Task: estimate the DFT (r2SCAN) result for Se on O's site in monoclinic ZrO2 in P21/c (on the O site with 3 Zr neighbours at a mean 2.09 Å, net spin 0 μB at charge 0 and 1 μB at charge -1) (remark: one charge would lose its carrier to a band; from an extrapolated curve; such barriers missed their lab check, and real ones can be far lower).
Answer: classical electron-capture energy barrier from the crossing of the configuration-coordinate curves, initial charge 0 0.14 eV and Marcus barrier for conduction-band electron capture by the 0 charge state 0.15 eV

Q: What does DFT (r2SCAN) give for the Sr<sub>Ga</sub> defect in β-Ga<sub>2</sub>O<sub>3</sub> in C2/m (Ga site with 6 O ligands, mean bond length 2.00 Å, net spin moment 1 μB when the charge is 0 and 0 μB when it is -1) (remark: the same atoms are lower as another defect; such barriers missed their lab check, and real ones can be far lower)?
A: The classical electron-capture energy barrier from the crossing of the configuration-coordinate curves, initial charge 0 is 0.40 eV.

Task: estimate the DD-r2SCAN result for O<sub>i</sub>–O<sub>i</sub> in monoclinic ZnGaInO<sub>4</sub> in P2/m (cation-ordered structure, total magnetic moment 0 μB for q = +2 and 1 μB for q = +1, metastable configuration at q = +2) (remark: a lower electronic state was found; one charge is never the lowest (negative U); the pair isn't bound at some charges; one vibration describes it poorly; from an extrapolated curve; such barriers missed their lab check, and real ones can be far lower).
Answer: classical electron-capture energy barrier from the crossing of the configuration-coordinate curves, initial charge +2 0.05 eV

Task: estimate the HISS result for N<sub>O</sub>–Ta<sub>Hf</sub> in baddeleyite-type HfO<sub>2</sub> (at the O site with 4 Hf neighbors (average distance 2.20 Å), spin moment 1 μB in the +1 charge state and 0 μB in the 0 charge state, with the +1 charge state in a metastable structure) (remark: one charge is never the lowest (negative U); the host also self-traps holes; such barriers missed their lab check, and real ones can be far lower).
Answer: classical activation energy for hole capture at charge 0, from the CC diagram 0.06 eV and hole capture barrier from Marcus theory (initial charge state 0) 0.04 eV

Task: estimate the DFT (r2SCAN) result for Fe on La's site in hexagonal La2O3 in P-3m1 (net spin 7 μB at charge +2 and 6 μB at charge +1) (remark: the spin is unsure; the carrier changes its orbital on the way; one vibration describes it poorly; the host also self-traps holes; from an extrapolated curve; such barriers missed their lab check, and real ones can be far lower).
Answer: classical activation energy for hole capture at charge +1, from the CC diagram 0.19 eV and hole capture barrier from Marcus theory (initial charge state +1) 0.17 eV

Q: What does DFT (r2SCAN) give for the Ir<sub>Ti</sub> defect in rutile TiO<sub>2</sub> (net spin moment: 2 μB for charge +3, 3 μB for charge +2) (remark: the spin is unsure; the carrier changes its orbital on the way; depends on the cell's size; such barriers missed their lab check, and real ones can be far lower)?
A: The classical electron-capture energy barrier from the crossing of the configuration-coordinate curves, initial charge +3 is 1.10 eV.

Q: What does hybrid DFT (HSE06) give for the La<sub>Al</sub> defect in corundum (Al<sub>2</sub>O<sub>3</sub>) (net spin moment: 2 μB for charge +2, 1 μB for charge +1) (remark: the carrier moves to other atoms on the way, and a lower barrier may exist; the carrier changes its orbital on the way; such barriers missed their lab check, and real ones can be far lower)?
A: The classical activation energy for hole capture at charge +1, from the CC diagram is 0.14 eV and the hole capture barrier from Marcus theory (initial charge state +1) is 0.14 eV.

Q: What does hybrid DFT (HSE06) give for vanadium (V, which isn't a vacancy) on Si's site next to a vacancy of C in 4H-SiC in P63mc (on the hexagonal site of C and the quasi-cubic site of Si, net spin 0 μB at charge -1 and 1 μB at charge -2, in a metastable form at charge -1) (remark: may be a broken-symmetry spin state; a lower electronic state was found; such barriers missed their lab check, and real ones can be far lower)?
A: The classical electron-capture energy barrier from the crossing of the configuration-coordinate curves, initial charge -1 is 0.15 eV, the Marcus barrier for conduction-band electron capture by the -1 charge state is 0.15 eV and the hole capture barrier from Marcus theory (initial charge state -2) is 1.91 eV.